## α-quartz SiO$_2$(0001), 9.7 geminal silanols/nm², after OH → F exchange of 6.3 per nm², one impact of a neutral 50 eV Ar atom, incident along the normal, aimed at a point 0.1 Å from the highest Si atom, on a line that passes 1.10 Å from F 0.1 Å above the top and 1.50 Å from O 0.4 Å below the top, slab at 0 K
RPBE on r2SCAN geometries results
remark: not checked against measurements; one trajectory, not a mean
lasting energy change (of the relaxed slab and whatever left it, at rest, over the untouched slab and the free projectile): 6.99 eV

## reconstructed clean β-Si$_3$N$_4$(0001), one impact of a neutral 25 eV Cl atom, impacting along the normal, with in-plane distances of 1.78 Å from N (0.8 Å below the surface top) and 0.46 Å from Si (1.9 Å below the surface top), at 0 K
PBEsol on r2SCAN geometries results
remark: not checked against measurements; one trajectory, not a mean
lasting energy change (of the relaxed slab holding the Cl and whatever left it, at rest, over the untouched slab and the free projectile): -1.88 eV